Calculated properties

1. Cs$_2$AuBr$_7$ (space group I4/mmm), neutral native Br interstitial ($\mathrm{Br_{i}}$), 30 atoms per supercell: PBEsol theoretical gap between filled and empty levels 0.000 eV
2. In$_6$AlN$_7$ (space group R3m), Ge on the N site ($\mathrm{Ge_{N}}$) (site 5 of 7), 14.3% Ge doping: vdW-DF-cx theoretical gap between filled and empty levels 0.000 eV
3. ordered Ga$_{0.125}$Al$_{0.875}$N (space group Amm2), neutral missing Ga atom ($\mathrm{V_{Ga}}$), 64 atoms per supercell: HSE06 theoretical gap between filled and empty levels 0.000 eV
4. Cd$_2$HgSe$_2$Te (space group Cm), As on the Se site ($\mathrm{As_{Se}}$) (site 3 of 4), 1 out of 12: MS0 theoretical gap between filled and empty levels 0.000 eV
5. HfZrTiPd4As4 (space group P1), neutral Zr interstitial, 33-atom cell: optB86b-vdW theoretical gap between filled and empty levels 0.000 eV
6. In$_6$P$_2$AsSb$_3$ (space group Pmm2), neutral missing P atom ($\mathrm{V_{P}}$) (site 1 of 2), 24 atoms per supercell: HSE06 theoretical gap between filled and empty levels 0.000 eV
7. ordered InP$_{0.5}$As$_{0.5}$ (space group Cm), Si on the In site ($\mathrm{Si_{In}}$) (site 1 of 8), 1 out of 16: PBEsol (remark: doubtful: it relaxed to a cell whose proportions differ from the given one's by over 8%) theoretical gap between filled and empty levels 0.000 eV
8. Ga2Al4N3P3 (space group P3m1), neutral Ga vacancy (3-fold site), 48-atom cell: HSE06 (remark: doubtful: the moment doesn't fit the electron count, so bands are partly filled on this k-mesh) theoretical gap between filled and empty levels 0.000 eV, net spin moment of the cell 2 μB, largest spin moment on one atom 0.470 μB
9. Sn6SiO8 (space group No. 119), rhenium dopant on a tin site, 1 in 12: HSE06 theoretical gap between filled and empty levels 0.752 eV, net spin moment of the cell 1 μB, largest spin moment on one atom 0.957 μB
10. BeHg$_3$Se$_2$Te$_2$ (space group Pmm2), Sb on the Se site ($\mathrm{Sb_{Se}}$) (next to 4 Hg), 1 out of 8: GAM theoretical gap between filled and empty levels 0.000 eV
11. In4P3Sb (space group P1), Pb substituting for In (site 1 of 8), 1 in 16: HISS theoretical gap between filled and empty levels 0.000 eV
12. MgCdZn2O4 (space group I-4), P substituting for O, 1 in 16: HSE06 theoretical gap between filled and empty levels 0.000 eV
13. Cd$_4$Al$_6$O$_{12}$S (space group I$\bar{4}$3m), neutral missing Al atom ($\mathrm{V_{Al}}$), 46 atoms per supercell: DD-r²SCANH theoretical gap between filled and empty levels 2.733 eV, net spin moment of the cell 3 μB, largest spin moment on one atom 0.621 μB
14. wurtzite GaAs (space group P63mc), Bi substituting for Ga, 1 in 18: AM05 theoretical gap between filled and empty levels 0.000 eV
15. In3Ga3PAs5 (space group Cm), Ge substituting for Ga (site 2 of 3), 11.1% Ge: r2SCAN theoretical gap between filled and empty levels 0.000 eV
16. GaAl3AsSb3 (space group P3m1), neutral Sb-on-As antisite, 32-atom cell: optB86b-vdW theoretical gap between filled and empty levels 0.000 eV
17. LaCu4In (space group F-43m), Ba substituting for La, 1 in 4: PBEsol theoretical gap between filled and empty levels 0.000 eV
18. H$_8$CdCuO$_4$Cl$_4$ (space group P$\bar{1}$): HSE06 theoretical gap between filled and empty levels 3.310 eV, largest spin moment on one atom 0.712 μB
19. YClBr2 (space group C2/m), Se substituting for Br, 1 in 16: RS-DDH theoretical gap between filled and empty levels 3.406 eV, net spin moment of the cell 1 μB, largest spin moment on one atom 0.707 μB
20. wurtzite-stannite MgCu$_2$SiS$_4$, As on the Si site ($\mathrm{As_{Si}}$), 1 out of 4: r²SCAN0 theoretical gap between filled and empty levels 1.551 eV, net spin moment of the cell 0.998 μB, largest spin moment on one atom 0.159 μB
21. zincblende mercuric selenide, Re on the Hg site ($\mathrm{Re_{Hg}}$), 1 out of 16: SCAN+rVV10 (remark: doubtful: the moment doesn't fit the electron count, so bands are partly filled on this k-mesh) theoretical gap between filled and empty levels 0.000 eV
22. ordered Sn$_{0.4375}$Ge$_{0.5625}$ (space group P1), Sb on the Ge site ($\mathrm{Sb_{Ge}}$) (site 9 of 9), 1 out of 18: HSE06 (remark: doubtful: the cell isn't fully relaxed) theoretical gap between filled and empty levels 0.000 eV
23. Ca$_3$Mn$_6$S$_2$I$_{16}$ (space group C2/m), dopants on nearby sites: BEEF-vdW theoretical gap between filled and empty levels 0.402 eV
24. ordered AlP$_{0.6}$As$_{0.2}$Sb$_{0.2}$ (space group R3m), N on the As site ($\mathrm{N_{As}}$), 1 out of 4: r2SCAN theoretical gap between filled and empty levels 0.000 eV
25. ordered Sn$_{0.5}$Ge$_{0.5}$Se (space group Cm), neutral missing Se atom ($\mathrm{V_{Se}}$) (site 3 of 8), 48 atoms per supercell: PBEsol (remark: doubtful: it relaxed to a cell whose proportions differ from the given one's by over 8%) theoretical gap between filled and empty levels 0.000 eV
26. K$_2$CuVS$_4$ (space group Fddd), As on the S site ($\mathrm{As_{S}}$), 1 out of 16: PBEsol theoretical gap between filled and empty levels 0.234 eV
27. NaLi2AsO4 (space group Pmn21), P substituting for O (site 2 of 3), 1 in 16: DD-PBE0 theoretical gap between filled and empty levels 3.688 eV, net spin moment of the cell 1 μB, largest spin moment on one atom 0.369 μB
28. InSb$_2$Se$_3$ (space group P$\bar{3}$m1), neutral missing Sb atom ($\mathrm{V_{Sb}}$) (3-fold site), 48 atoms per supercell: HSE06+D3(BJ) theoretical gap between filled and empty levels 0.000 eV
29. silver(I) dicyanamide (AgC$_2$N$_3$) (space group Pnma), Se on the C site ($\mathrm{Se_{C}}$) (site 2 of 2), 1 out of 16: DD-PBE0 theoretical gap between filled and empty levels 3.049 eV
30. NiVO4 (space group Imma), Ti substituting for V, 1 in 6: r²SCAN+rVV10 (remark: doubtful: the moment doesn't fit the electron count, so bands are partly filled on this k-mesh) theoretical gap between filled and empty levels 0.000 eV
31. In$_3$N$_2$P (space group P1): MS0 theoretical gap between filled and empty levels 0.000 eV
32. In$_6$PSb$_5$ (space group Cm), neutral P antisite on the Sb site ($\mathrm{P_{Sb}}$) (site 2 of 5), 36 atoms per supercell: revTPSS theoretical gap between filled and empty levels 0.000 eV